DFT results

formula	case	functional	remark	result
low-density a-InGaZnO₄ model with ρ = 5.53 g·cm⁻³	O atom (bonded to 1 Ga and 2 Zn; 3.10 Å from the defect) at an O vacancy holding one H (charge -1; as H on metal; the missing O was bonded to 1 Ga and 2 Zn; nearest metals Zn at 1.2 Å, Zn at 1.8 Å, Ga at 1.9 Å, Zn at 3.3 Å and Ga at 3.8 Å)	DFT-r2SCAN	not checked against measurements; a learned potential made the glass; it may ionize in a larger cell; metals trap two of the electrons, and in HSE06 such forms are almost never as stable as charge +1; without the cell's charged background, about 0.2 eV higher per unit of positive charge; with the core hole its sign may differ	O 1s BE shift (initial state only) vs. mean O BE of the defect-free film 0.28 eV; change in the atom's initial-state O 1s binding energy on introducing the defect -0.08 eV
amorphous mixed oxide of indium, gallium and zinc in the atomic proportions 1:1:2	Zn atom (with a share of the trapped electrons; neighbours O at 1.95, 2.00 and 2.13 Å; nearest metal Zn at 2.49 Å; 1.78 Å from the defect) at an O vacancy (charge 0; the missing O was bonded to 1 In, 1 Ga and 2 Zn; nearest metals Zn at 1.8 Å, In at 1.9 Å, Zn at 1.9 Å, Ga at 2.5 Å and Zn at 3.4 Å)	DFT-r2SCAN	such values missed their lab check; a learned potential made the glass	QCC C_Q for Zn-67 18.6 MHz; electric field gradient asymmetry parameter 0.25